Calculated properties

r²SCAN+U gives the (01-12) surface plane of NiPbF6 (R-3) (top layer F, then 2 F) a specific surface energy of 0.46 J/m2.
DFT (r2SCAN) gives the neutral Ni vacancy (VNi) in L10 PtNi (P4/mmm) (Ni-rich) a defect formation enthalpy ΔH_f of 1.06 eV.